First-principles data

1. free-standing ZrO2 slab (parent phase: polar orthorhombic Pca21, orientation: (100), cation layers: 6), polar axis c, with 1 × (O added as a peroxide) on each face per 26 Å² cell: r2SCAN on r2SCAN+rVV10 geometries (remark: not checked against measurements; it may have no barrier to the lower form; only metastable) surface energy per unit area (mean of both faces, relative to the crystal and free O2 at 0 K) 1.54 J m⁻², E_form from bulk monoclinic P21/c and free molecular O2 at 0 K 463.5 meV per cation, ΔE per O added as peroxide (from bare film + O2, ΔE < 0 favourable) 0.064 eV, magnitude of the vacuum-level offset between the two faces 0.00 eV
2. free-standing HfO2 slab (parent phase: polar orthorhombic Pca21, orientation: (110), cation layers: 8), polar axis c, with 3 H2O taken up on each face per 36 Å² cell: PBEsol on r2SCAN+rVV10 geometries (remark: the same calculation in r2SCAN+rVV10 missed its lab check) surface energy per unit area (mean of both faces, relative to the crystal and free H2O at 0 K) -0.42 J m⁻², integral adsorption energy per H2O, starting from the uncovered film (negative for exothermic uptake) -1.600 eV
3. a free-standing (110) film of 6 cation layers cut from polar orthorhombic (Pca21) Hf0.5Zr0.5O2, polar axis c, Hf and Zr in alternate planes, bare: HSE06 on r2SCAN+rVV10 geometries (remark: not checked against measurements) surface energy per unit area (mean of both faces) 1.57 J m⁻², energy measured from that of the bulk P21/c monoclinic structure 669.6 meV per cation, parent bulk phase energy with the monoclinic (P21/c) bulk set to zero 67.1 meV per cation, magnitude of the vacuum-level offset between the two faces 0.01 eV